Simulation summary

compound; space group; case; method; remark; result
monoclinic HfO2; P21/c, monoclinic; C on the O site (C_O), O site with 3 Hf ligands, mean bond length 2.08 Å, net spin moment 1 μB when the charge is +3 and 0 μB when it is +2; r2SCAN + one-dimensional multiphonon theory with HSE06 coupling; "it has rearranged away from the named sites; one charge is never the lowest (negative U); the spin is unsure; the host also self-traps holes; the repulsion is overstated; such values missed their lab check badly, and real capture can be far faster"; direct NMP hole capture cross section, 300 K, charge state +2 1.6e-24 cm²
beta-Si3N4; -; vacancy–Ge defect pair (V_N–Ge_Si), 3-fold Si-coordinated N site, mean distance 1.73 Å, total magnetic moment 0 μB for q = +1 and 1 μB for q = 0, metastable configuration for q = +1; DD-r2SCAN + one-dimensional multiphonon theory with HSE06 coupling; "from an extrapolated curve; other routes probably dominate; depends on where the coupling is taken; such values missed their lab check badly, and real capture can be far faster"; direct nonradiative multiphonon electron capture cross section at T = 300 K, initial charge state +1 1.2e-24 cm²
4H-SiC; P63mc, hexagonal; Mn on the Si site (Mn_Si), at the h site of Si, total magnetic moment 2 μ_B for q = +1 and 3 μ_B for q = 0; HISS + one-dimensional multiphonon theory with HSE06 coupling; "other routes probably dominate; such values missed their lab check badly, and real capture can be far faster"; direct NMP hole capture cross section, 300 K, charge state 0 8.1e-21 cm²
InGaZnO4; P2/m; vacancy of O next to interstitial H, with its cations ordered, on the O site with 3 In + 1 Zn neighbours at a mean 2.12 Å, net spin 1 μB at charge +2 and 0 μB at charge +1, in a metastable form at charge +1; DD-r2SCAN + one-dimensional multiphonon theory with HSE06 coupling; "one charge is never the lowest (negative U); the pair isn't bound at some charges; one vibration describes it poorly; from an extrapolated curve; near or past the s-wave limit, so it only shows fast capture; such values missed their lab check badly, and real capture can be far faster"; direct nonradiative multiphonon electron capture cross section at T = 300 K, initial charge state +2 6.1e-12 cm²
alpha-quartz SiO2; -; Ir interstitial (Ir_i), μ_tot(q = 0) = 1 μB, μ_tot(q = -1) = 0 μB; r2SCAN + one-dimensional multiphonon theory with HSE06 coupling; "depends on where the coupling is taken; such values missed their lab check badly, and real capture can be far faster"; direct nonradiative multiphonon electron capture cross section at T = 300 K, initial charge state 0 7.1e-17 cm²
Si; -; Au–Al defect pair (Au_Si–Al_Si), μ_tot(q = 0) = 2 μB, μ_tot(q = -1) = 1 μB; DD-r2SCAN + one-dimensional multiphonon theory with HSE06 coupling; "the spin is unsure; from an extrapolated curve; other routes probably dominate; such values missed their lab check badly, and real capture can be far faster"; "direct nonradiative multiphonon electron capture cross section at T = 300 K, initial charge state 0 2.2e-21 cm²; direct NMP hole capture cross section, 300 K, charge state -1 8.6e-19 cm²"
GaN; -; vacancy–Sn defect pair (V_N–Sn_Ga), μ_tot(q = +2) = 0 μB, μ_tot(q = +1) = 1 μB; r2SCAN + one-dimensional multiphonon theory with HSE06 coupling; "from an extrapolated curve; such values missed their lab check badly, and real capture can be far faster"; direct nonradiative multiphonon electron capture cross section at T = 300 K, initial charge state +2 3.3e-14 cm²